Compound	Space group	Case	Functional	Remark	Result
gas-phase reaction Zn(OMe)2 + HF → ZnF(OMe) + MeOH	-	-	ωB97M-V//PBE0-D3(BJ)	not checked against measurements; the saddle lies below the separated products; the reactants first form a complex; the barrier from the reactants' complex may be much higher	activation enthalpy at 298 K (one step, from separated reactants) -50.6 kJ/mol; Gibbs energy of activation at 298 K and 1 bar (one step, from separated reactants) -9 kJ/mol; Gibbs energy of activation at 500 K and 1 bar (one step, from separated reactants) 20 kJ/mol; Gibbs energy of activation at 700 K and 1 bar (one step, from separated reactants) 50 kJ/mol
clean W(110)	-	reaction HfCp(NMe2)3 → C11H22HfN3* + H* (by C-H scission; HfCp(NMe2)3 = (cyclopentadienyl)tris(dimethylamido)hafnium) at a full inhibitor layer of HCOOH (bound by HCOOH → CHO2* + ½ H2; 7.4 per nm²), less one molecule per cell,, 1.48 nm² periodic slab model	r²SCAN+rVV10	-	Bader charge of the reacting W atom at the transition state 0.19 e; Bader charge of the reacting C atom at the transition state 0.58 e; Bader charge of the reacting H atom at the transition state -0.32 e
HfO2 on GaAs(110)	-	As atom (bonded to 3 Ga at 2.42 to 2.49 Å and 2 Hf at 2.85 Å; 1.3 Å into the GaAs from the interface) in a stack	r²SCAN ΔSCF on HSE06 geometries	atoms' shifts narrowly missed their lab check; one small model of the interface	core-level As 3d binding-energy shift (relative to the mean line inside the GaAs) -0.12 eV
amorphous InGaZnO4	-	Ga atom (neighbours O at 1.84, 1.90, 1.96, 2.00 and 2.07 Å; nearest metal Zn at 2.94 Å; 2.48 Å from the defect) at interstitial H (charge +1; as a hydroxyl; nearest metals Ga at 2.5 Å, Zn at 2.6 Å, Zn at 2.7 Å, In at 2.7 Å and Zn at 3.1 Å)	LAK on r²SCAN geometries	such values missed their lab check; a learned potential made the glass	quadrupole coupling C_Q of ⁷¹Ga -12.4 MHz; field-gradient asymmetry η 0.59
amorphous Ga-Zn oxide (Ga:Zn = 1:5)	-	O atom (bonded to 2 Ga and 2 Zn; 3.09 Å from the defect) at an O vacancy holding one H (charge +1; as H on metal; the missing O was bonded to 4 Zn; nearest metals Zn at 1.8 Å, Zn at 1.9 Å, Zn at 1.9 Å, Zn at 2.7 Å and Ga at 3.8 Å)	DFT (r2SCAN)	such values missed their lab check; a learned potential made the glass	quadrupole coupling C_Q of ¹⁷O 2.39 MHz; field-gradient asymmetry η 0.26
the reaction CH3NC(CH3)NC* → CH3CNCH3* + CN* on Cu(111)	-	-	harmonic transition-state theory on optB88-vdW//rev-vdW-DF2	the same calculation in rev-vdW-DF2 missed its lab check on barriers	log10 of the forward rate constant in s⁻¹ (200 °C) -0.5; log10 of the forward rate constant in s⁻¹ (300 °C) 1.9; log10 of the forward rate constant in s⁻¹ (400 °C) 3.6; log10 of the backward rate constant in s⁻¹ (300 °C, per site at unit coverages) 1.4
unsupported 8-cation-layer HfO2 (-101) slab cleaved from the monoclinic P21/c phase	-	H2O adsorbed on both faces, 5 per 35 Å² on each	LDA on r²SCAN+rVV10 geometries	not checked against measurements; some molecules are loosely bound and turn easily; sensitive to the arrangement of H	magnitude of the difference between its faces' vacuum levels 0.16 eV
[AlMe2Cl]2 adsorbed on α-cristobalite SiO2(101) with 4.9 single silanols per nm²	-	molecular adsorbate, areal density 0.61 nm⁻²	RPBE-D3//r²SCAN+rVV10	the same calculation in r2SCAN+rVV10 missed its lab check; partly dissociated, with a bond stretched by over 18%	adsorption energy (negative if bound) -0.69 eV
3C-SiC	F-43m	Pt on C's site, neutral	PBEsol (partly with r²SCAN force constants) + T-matrix and Boltzmann transport	the same calculation in r2SCAN missed its lab check; from a small supercell, whose images affect the defect strongly	threshold defect concentration (lowering the lattice thermal conductivity at 300 K by 10%) 1.8e+18 cm⁻³; threshold defect concentration (lowering the lattice thermal conductivity at 300 K by 50%) 3e+19 cm⁻³
molybdenum	#229	fully relaxed (001)[100] shear deformation	RPBE	-	true shear stress (at 1.4% shear strain) 1.34 GPa; true shear stress (at 3.5% shear strain) 3.39 GPa; true shear stress (at 7% shear strain) 6.83 GPa; true shear stress (at 10.5% shear strain) 10.2 GPa; true shear stress (at 14% shear strain) 13.6 GPa; true shear stress (at 17.5% shear strain) 16.5 GPa
gas-phase dissociative ionization e⁻ + CNMe → NMe + C⁺ + 2 e⁻	-	parent molecule: methyl isocyanide	ωB97M-V//ωB97X-D3(BJ)	-	thermochemical threshold energy at 0 K 20.10 eV
the aqueous equilibrium [Cd(H2O)7]²⁺ + C2H2N3⁻ ⇌ [Cd(C2H2N3)(H2O)5]⁺ + 2 H2O	-	ligand, in any protonation state: 1,2,4-triazole	ωB97M-V/SMD//B3LYP-D4 with 12 explicit outer waters plus a DLPNO-CCSD(T) correction found without them	the same calculation in ωB97M-V/SMD missed its lab check; the method's mean absolute error on like measurements is 2.3 log units	log10 of the binding constant at 25 °C 6.7
HfO2/SiO2 on Si0.75Ge0.25(001) strained to Si	-	O vacancy (charge 0; at the Si0.75Ge0.25/SiO2 interface at the channel's upper face; nearest its centre are Si at 1.3 Å, Si at 1.3 Å and O at 2.2 Å) in a stack	PBEsol on HSE06 geometries	atoms' shifts narrowly missed their lab check; one small model of the interface; the alloy is an ordered stand-in	initial-state Si 2p binding-energy shift caused by the defect (mean over 2 atoms 1.3 Å from the defect's centre) -0.17 eV; initial-state O 1s binding-energy shift caused by the defect (one atom 2.2 Å from the defect's centre) 0.11 eV; initial-state O 1s binding-energy shift caused by the defect (one atom 2.3 Å from the defect's centre) 0.09 eV; initial-state Si 2p binding-energy shift caused by the defect (mean over 2 atoms 3.1 Å from the defect's centre) 0.07 eV; initial-state Ge 2p binding-energy shift caused by the defect (one atom 3.1 Å from the defect's centre) 0.03 eV; initial-state Si 2p binding-energy shift caused by the defect (one atom 3.2 Å from the defect's centre) 0.13 eV
cubic indium oxide	-	Mo atom occupying an In lattice site (Mo_In), on In bonded to 6 O at 2.19 Å on average, magnetization 0 μB per cell at charge +3 and 1 μB per cell at charge +2	HISS	such values missed their lab check	emission width at 0 K (electron capture at charge +3) 0.54 eV
sinoite (disilicon dinitride oxide)	-	C atom occupying a N lattice site neighboring a H interstitial defect (C_N–H_i), charge -1, spin 1/2, about C1 symmetry, nucleus: O with 2 Si at 1.60 to 1.64 Å, 2.34 Å from the atom with the most spin	DD-PBE0 on HSE06 geometries	this charge is never the stable one	isotropic ¹⁷O hyperfine coupling a -42.1 MHz; axial ¹⁷O hyperfine coupling b (A∥ = a + 2b) -7.72 MHz; quadrupole coupling eQVzz/h of ¹⁷O -5.35 MHz; net spin on the atom (in its Voronoi cell) 0.047 electrons
Si(100)(2×1) with two F atoms per dimer (one on each Si)	-	etch step F2(g) → F (on a further Si) + F (on the site's neighbour Si and the site's own Sn), with the surface's Si-Sn (the named bond) parted (the first reaction of F2 near the Sn-Si back bond of (*Si)2SnF2; once the site has reacted with 1 F2; Sn in place of the reacting Si atom), lateral cell size: 1.18 nm²	HSE06-D3(BJ)//r²SCAN+rVV10	its k-points omit Γ, so the gap may be too wide	calculated gap of the thin slab with its surface states (before the step) 1.85 eV; highest occupied level of the slab (before the step, relative to vacuum) -7.30 eV; lowest unoccupied level of the slab (before the step, relative to vacuum) -5.45 eV; calculated gap of the thin slab with its surface states (with the products adsorbed) 1.81 eV